{"compound": "ordered AgInTe1.5S0.5", "space_group": "C2", "method": "r2SCAN with spin-orbit coupling", "overall single-axis fraction of the VBM spin texture (r2SCAN) [%]": 71, "r²SCAN spin-splitting energy ΔE at the CBM [meV]": 8, "r²SCAN linear spin-splitting constant α_CBM [eV Å]": 0.72, "relative weight of the Rashba component in the r2SCAN conduction-band-edge spin texture [%]": 91, "proportion of conduction band edge spin polarization along one axis, r2SCAN meta-GGA [%]": 79, "r2SCAN overall share of conduction-band-edge spins along a single axis [%]": 79}
{"compound": "Mg2CdSe3", "space_group": "Cmc21", "method": "r2SCAN with spin-orbit coupling", "overall single-axis fraction of the VBM spin texture (r2SCAN) [%]": 71, "r²SCAN spin-splitting energy ΔE at the CBM [meV]": 0.000, "r²SCAN linear spin-splitting constant α_CBM [eV Å]": 0.02, "relative weight of the Rashba component in the r2SCAN conduction-band-edge spin texture [%]": 0.00, "valley splitting Δv of the valence band edge at the r²SCAN level [meV]": 0.000}